YSF in Cmcm; the study of doping limits (r2SCAN, against HSE06's band edges); n-type doping limit below the conduction-band bottom -0.02 eV
rhombohedral Sc₃IrO₆ in R3̄, no. 148, Sc_{Ir} defect; r2SCAN, against HSE06's band edges; defect's donor level, below the conduction-band bottom 3.43 eV; defect's acceptor level, above the valence-band top 2.90 eV; defect's deepest level, from the nearer band edge 0.97 eV
cubic Ge₇CF₃₂ in I4̄3m, no. 217; r2SCAN meta-GGA; density 2.97 g/cm³; energy above competing phases 4 meV/atom; cohesive energy 3.98 eV/atom
Zr3SiC in Cmcm; r2SCAN meta-GGA; formation energy -0.88 eV/atom